Q: What does r²SCAN+U give for ludwigite-type Ni2AlO2(BO3)?
A: The highest magnetic moment on any atom is 1.69 μB, the spontaneous magnetization is 0.00 T and the energetic preference for ferromagnetism over the lowest-lying alternative ordering is -6 meV per magnetic atom.

Task: estimate the r2SCAN result for Ce3Sn in Pm-3m.
Answer: highest magnetic moment on any atom 1.38 μB, spontaneous magnetization 0.50 T, abs(P(E_F)) 41 % and energetic preference for ferromagnetism over the lowest-lying alternative ordering 37 meV per magnetic atom

Task: estimate the r2SCAN result for MnFe6Ge in Cmmm.
Answer: highest magnetic moment on any atom 3.80 μB, spontaneous magnetization 1.23 T, abs(P(E_F)) 31 % and energetic preference for ferromagnetism over the lowest-lying alternative ordering -13 meV per magnetic atom

Q: What does r2SCAN give for CaMn3Al9 in C2/m?
A: The highest magnetic moment on any atom is 2.83 μB, the spontaneous magnetization is 0.00 T, the abs(P(E_F)) is 0.00 % and the energetic preference for ferromagnetism over the lowest-lying alternative ordering is -13 meV per magnetic atom.

Task: estimate the r²SCAN+U result for Magnéli phase V5O9.
Answer: highest magnetic moment on any atom 1.42 μB, spontaneous magnetization 0.58 T, abs(P(E_F)) 100 % and energetic preference for ferromagnetism over the lowest-lying alternative ordering 10 meV per magnetic atom

Q: What does r2SCAN give for Mn2SiO4 in I-42d?
A: The highest magnetic moment on any atom is 4.01 μB, the spontaneous magnetization is 0.00 T and the energetic preference for ferromagnetism over the lowest-lying alternative ordering is -81 meV per magnetic atom.
Experiment gives Mn2SiO4 (tephroite, Pnma) an ordered moment of 2.56 μB (single crystal, for Mn, 20 K, M1 site, antiferromagnetic component, in applied magnetic field, polarized neutron diffraction).

Task: estimate the r2SCAN result for olivine Co2SiO4 (remark: the magnetic order is undecided).
Answer: highest magnetic moment on any atom 2.58 μB, spontaneous magnetization 0.00 T and energetic preference for ferromagnetism over the lowest-lying alternative ordering -22 meV per magnetic atom
In experiments on Co2SiO4 (Pnma), the ordered moment is 3.37 μB (olivine, single crystal, for Co, 2.5 K, Co2 site (x,1/4,z), total moment, single-crystal neutron diffraction).

Task: estimate the r2SCAN result for Ca2TiRuO6 in P2_1/c.
Answer: highest magnetic moment on any atom 1.13 μB, spontaneous magnetization 0.21 T, abs(P(E_F)) 100 % and energetic preference for ferromagnetism over the lowest-lying alternative ordering 19 meV per magnetic atom